Computed values

Si diffusion along the Σ13 (431)[1̄11] symmetric tilt grain boundary in bcc W | r²SCAN (remark: this method missed its lab check) | energy of the substitutional Si above the most stable state of Si there 0.00 eV | energy of the pair of substitutional Si and a vacancy on W sites above the most stable state of Si there 1.69 eV | energy of the Si interstitial or interstitialcy above the most stable state of Si there 0.64 eV
Si diffusion along the (21-31) twin boundary in hcp Ru | RPBE (remark: the same calculation in r2SCAN missed its lab check) | energy of the substitutional Si above the most stable state of Si there 0.00 eV | energy of the pair of substitutional Si and a vacancy on Ru sites above the most stable state of Si there 1.32 eV | energy of the Si interstitial or interstitialcy above the most stable state of Si there 0.34 eV